Calculated properties

Compound & Space group & Case & Theory & Remark & Result & measured \\
\hline
bismuth thiophosphate (BiPS$_4$) & I$\bar{4}$, tetragonal & - & LDA & - & directional harmonic mean hole mass ⟨1/m$_h$*⟩⁻¹ 0.602 mₑ; G$_{VRH}$ 9.06 GPa; isotropic Young's modulus in the Voigt–Reuss–Hill (VRH) scheme 25.15 GPa; elastic stiffness c11 63.90 GPa; elastic stiffness c12 43.86 GPa & - \\
LaY2LuO6 & Pm & - & PBE & doubtful & directional harmonic mean hole mass ⟨1/m$_h$*⟩⁻¹ 1.058 mₑ & - \\
Ga4Al4P3As5 & Pm & +1.6% uniaxial strain along [010] & PW91 & - & directional harmonic mean hole mass ⟨1/m$_h$*⟩⁻¹ 0.239 mₑ & - \\
chromium trioxide (CrO$_3$) & Ama2, orthorhombic & +1% uniaxial strain along [100] & optB88-vdW & doubtful & directional harmonic mean hole mass ⟨1/m$_h$*⟩⁻¹ 2.189 mₑ & - \\
BiSeBr & Pnma & - & r2SCAN & - & directional harmonic mean hole mass ⟨1/m$_h$*⟩⁻¹ 0.614 mₑ & - \\
lithium orthotantalate (Li$_3$TaO$_4$) & Pmn2$_1$, orthorhombic & +1% uniaxial strain along [001], other dimensions held & r2SCAN & doubtful & directional harmonic mean hole mass ⟨1/m$_h$*⟩⁻¹ 3.521 mₑ & - \\
W$_3$MoS$_4$Se$_4$ & P3m1, trigonal & -3% biaxial strain in the (0001) plane, other dimensions held & GFN1-xTB (tight binding) & doubtful & directional harmonic mean hole mass ⟨1/m$_h$*⟩⁻¹ 1.263 mₑ & - \\
Ga$_4$Al$_4$P$_7$As & P3m1, trigonal & +1% uniaxial strain along [0001], other dimensions held & PBEsol & - & directional harmonic mean hole mass ⟨1/m$_h$*⟩⁻¹ 0.269 mₑ; strain energy per atom 1.038 meV per atom; σ$_{uniaxial}$ (tensile > 0) 1.731 GPa & - \\
Li3LaPBi & No. 156 & - & r2SCAN & - & directional harmonic mean hole mass ⟨1/m$_h$*⟩⁻¹ 0.279 mₑ & - \\
WMoO$_4$ & P$\bar{6}$m2, hexagonal & -3% biaxial strain in the (0001) plane, other dimensions held & LDA & - & directional harmonic mean hole mass ⟨1/m$_h$*⟩⁻¹ 0.505 mₑ; strain energy per atom 50.19 meV per atom; average in-plane stress (tensile positive) -25.57 GPa & - \\
Hf$_2$ZrS$_6$ & C2/m, monoclinic & -0.5% biaxial strain in the (001) plane & PBE+D3(BJ) & - & directional harmonic mean hole mass ⟨1/m$_h$*⟩⁻¹ 0.638 mₑ; strain energy per atom 0.638 meV per atom; average in-plane stress (tensile positive) -0.853 GPa & - \\
B1 lead selenide & - & - & r2SCAN & - & directional harmonic mean hole mass ⟨1/m$_h$*⟩⁻¹ 0.136 mₑ & hole mass = 0.34 m_e (halite) \\
VCoSi & F$\bar{4}$3m, cubic & -2% biaxial strain in the (001) plane & WC & - & directional harmonic mean hole mass ⟨1/m$_h$*⟩⁻¹ 0.636 mₑ & - \\
Sn$_2$HfS$_6$ & P$\bar{3}$m1, trigonal & -3% biaxial strain in the (0001) plane & r²SCAN+D3(BJ) & - & directional harmonic mean hole mass ⟨1/m$_h$*⟩⁻¹ 0.388 mₑ; strain energy per atom 23.86 meV per atom; average in-plane stress (tensile positive) -5.810 GPa & - \\
PbB$_2$SiO$_6$ & R$\bar{3}$, rhombohedral & - & PBEsol & doubtful & directional harmonic mean hole mass ⟨1/m$_h$*⟩⁻¹ 1.469 mₑ & - \\
thallium tetrafluoroaluminate (TlAlF$_4$) & I4/mcm, tetragonal & +1.5% biaxial strain in the (110) plane & PW91 & - & directional harmonic mean hole mass ⟨1/m$_h$*⟩⁻¹ 1.323 mₑ & - \\